compound	case	method	remark	thermochemical threshold at 0 K [eV]
gas-phase dissociative ionization e⁻ + SePhCl → SeCl⁺ + Ph + 2 e⁻	-	PBE0-D3(BJ)//ωB97X-D3(BJ)	not checked against measurements	12.34
gas-phase dissociative electron attachment e⁻ + BMe2(CH2Ph) → BMe2 + CH2Ph⁻	-	r²SCAN-D4//ωB97X-D3(BJ)	not checked against measurements	2.73
gas-phase dissociative ionization e⁻ + P(SMe)3 → P(SMe)2⁺ + SMe + 2 e⁻	-	CCSD(T)//ωB97X-D3(BJ)	not checked against measurements	9.36
gas-phase ion-pair formation e⁻ + FeCpEt(CO)2 → FeCp(CO)2⁻ + C2H5⁺ + e⁻	-	B2GP-PLYP-D3(BJ)//ωB97X-D3(BJ)	not checked against measurements; the double hybrid and the other functionals disagree	7.38
the gas-phase dissociative electron attachment e⁻ + MnCp(CO)(NH3) → Mn(CO)(NH3) + Cp⁻	-	PBE0-D3(BJ)//ωB97X-D3(BJ)	not checked against measurements; a ground state's spin is unsure	1.55
the gas-phase dissociative electron attachment e⁻ + BCl2(OSiMe3) → BCl(OSiMe3)⁻ (as loosely held pieces) + Cl	-	CCSD(T)//ωB97X-D3(BJ)	not checked against measurements	3.80
gas-phase dissociative electron attachment e⁻ + Pt(C2Me2)(CO)2 → Pt(CO)2⁻ + MeC≡CMe	C2Me2: 2-butyne	PBE0-D3(BJ)//ωB97X-D3(BJ)	not checked against measurements	0.33
the gas-phase dissociative ionization e⁻ + ZrH(iPr)3 → ZrH(iPr)2 + iPr⁺ + 2 e⁻	-	PBE0-D3(BJ)//ωB97X-D3(BJ)	not checked against measurements	10.03